Within DFT (r2SCAN), CeNiCu (Pnma) is found to have a calculated energy band gap of 0.00 eV.